According to SCAN, MnCo [Pm3̄m] ((111) in-plane biaxial strain of +3%, no out-of-plane cell relaxation) has a net magnetization of 2.09 Bohr magnetons per atom.
At the GGA-PBEsol level, Hf₂SiGeO₈ [I4̄] (remark: doubtful) shows a heat of formation of -3.00 eV per atom.
According to GGA-PBE, Ni₆Si₂Ge [P6̄] has a mean atomic volume of 11.5 Å^3/atom.
According to r2SCAN+rVV10, Sc₆FeSb₂ [P6̄2m] ((0001) in-plane biaxial strain of -3%, no out-of-plane cell relaxation) has a density of electronic states g(E) within roughly 0.2 eV on either side of the Fermi level of 0.850 states/eV per atom.
At the GGA-PBEsol level, In₃GaAl₄O₁₂ [R3] (under 20 GPa pressure) shows a ΔV/V of -8.517 %.
According to GGA-PBE, LiCdF₃ [Pm3̄m] has a me* of 0.29 m₀.
According to GGA-PBEsol, wurtzite GeC [P63mc] (at 4.5 GPa) (remark: without LO-TO splitting) has a highest Γ-point phonon frequency of 776 cm-1.
According to GGA-PBE, Ag₂TiWO₆ [R3] has a heat of formation of -1.74 eV per atom.